Q: What does PET-MAD-S 1.6 (machine-learned potential) give for trigonal Ga2In2Sb3As [P3m1] ((0001) biaxial strain, ε = +1.5%)?
A: The softest optical mode frequency at q = 0 (negative if unstable) is 33.08 1/cm.

Q: What does DFT-r2SCAN give for rhombohedral NbK3SeTe3 [R3m]?
A: The softest optical mode frequency at q = 0 (negative if unstable) is 46.44 1/cm, the mean clamped-ion dielectric constant is 4.948 and the direction-averaged n(0) is 2.224.

Task: estimate the DFT-r2SCAN result for orthorhombic AlZr5 [Cmmm].
Answer: softest optical mode frequency at q = 0 (negative if unstable) 99.81 1/cm

Task: estimate the DFT-r2SCAN result for cubic CoIrMnGe [F-43m] (at a pressure of 6 GPa).
Answer: softest optical mode frequency at q = 0 (negative if unstable) 191.3 1/cm

Task: estimate the CHGNet 0.3.0 (machine-learned potential) result for niobium gallium carbide MAX phase ((10-10) biaxial strain, ε = +0.8%).
Answer: softest optical mode frequency at q = 0 (negative if unstable) 21.58 1/cm

Q: What does DFT-r2SCAN give for monoclinic nickel niobate (NiNb2O6) [C2/m]?
A: The softest optical mode frequency at q = 0 (negative if unstable) is -108.0 1/cm.

Task: estimate the DFT-HSE06 result for orthorhombic SnIr3Ti3Li3Si2 [Imm2].
Answer: softest optical mode frequency at q = 0 (negative if unstable) 103.5 1/cm

Task: estimate the DFT-r2SCAN result for tetragonal Lu2Ba3Se6 [I4/mmm].
Answer: softest optical mode frequency at q = 0 (negative if unstable) 26.64 1/cm, mean clamped-ion dielectric constant 5.325 and direction-averaged n(0) 2.308

Task: estimate the DFT (LDA) result for L12 SnNi3 [Pm-3m] (uniaxial [001] strain of +1.6%).
Answer: softest optical mode frequency at q = 0 (negative if unstable) 140.7 1/cm

Task: estimate the DFT-r2SCAN result for orthorhombic AgPt2Pd2La [Imm2] (using the SrPd2Pt2Ag cell parameters).
Answer: softest optical mode frequency at q = 0 (negative if unstable) 60.11 1/cm

Q: What does DFT-r2SCAN give for orthorhombic Al3GaSb2Bi2 [Fmm2]?
A: The softest optical mode frequency at q = 0 (negative if unstable) is 54.06 1/cm.

Q: What does DFT-r2SCAN give for cubic CoWTa2 [Fm-3m]?
A: The softest optical mode frequency at q = 0 (negative if unstable) is 152.5 1/cm.